r²SCAN gives H in an interstitial position in cubic carbon [Fd-3m] (D3d-symmetric defect, q = 0) a mean H–C distance (defect H to 2 C neighbours) of 1.130 angstrom and a total spin moment m_spin of 1 Bohr magnetons.